CCSD(T)//ωB97X-D3(BJ) run on gaseous Ga(OAc), name: (acetato)gallium (remark: not checked against measurements; more diffuse functions might bind the anion more; the ion is at best metastable) finished: AEA = -0.01 eV, vertical detachment energy of the anion = 0.19 eV
LAK on r2SCAN geometries run on indium gallium oxide (amorphous, 1 In per 5 Ga), Ga atom (neighbours O at 1.83, 1.84, 1.85 and 1.85 Å; nearest metal Ga at 2.85 Å; 4.64 Å from the defect) at an O vacancy (charge +1; the missing O was bonded to 3 Ga; nearest metals Ga at 1.7 Å, Ga at 1.8 Å, Ga at 2.3 Å, Ga at 2.7 Å and Ga at 3.4 Å) (remark: not checked against measurements; a learned potential made the glass; the structure isn't a minimum in HSE06; the isotropic part lacks core polarization; this form is never the stable one in HSE06) finished: isotropic hyperfine parameter for ⁶⁹Ga = 47.0 MHz, principal ⁶⁹Ga hyperfine coupling constant of smallest magnitude = 44.6 MHz, intermediate-magnitude principal value of the ⁶⁹Ga hyperfine tensor = 44.7 MHz, largest-magnitude ⁶⁹Ga A-tensor principal component = 51.7 MHz
LAK on r2SCAN geometries run on amorphous InGaZnO_x (In/Ga/Zn molar ratio 1/3/2), O atom (bonded to 1 In, 1 Ga and 1 Zn; 2.38 Å from the defect) at an O vacancy holding one H (charge -1; as H on metal; the missing O was bonded to 1 In, 1 Ga and 2 Zn; nearest metals Zn at 1.4 Å, Ga at 1.6 Å, Zn at 2.3 Å, In at 2.4 Å and Ga at 3.4 Å) (remark: such values missed their lab check; a learned potential made the glass; it may ionize in a larger cell; metals trap two of the electrons, and in HSE06 such forms are almost never as stable as charge +1) finished: ¹⁷O C_Q = 5.33 MHz
r2SCAN+rVV10 run on 6-atom Cu nucleus on low-cristobalite SiO2(101) carrying 4.9 Si-H surface species per nm², unreacted with the surface (remark: this method missed its lab check; rests on an intact structure that is metastable against reacting with the surface; the flat form isn't level) finished: energy of the heaped or upright form less the flat-lying form = -1.02 eV